Computed values

Compound	System	Method	Remark	ΔE_removal at the most favorable site found, with any ligands drawn from the surface [eV]
Cl-passivated Si(111) slab, one Cl per top Si atom, with 1.7 Cl per square nanometre adsorbed on it	removal of one surface atom as SiCl4(g), lateral cell area of 1.15 nm²	RPBE//r2SCAN+rVV10	not checked against measurements; a rebuilt layer, which a real surface needn't reach; an upper bound	-0.61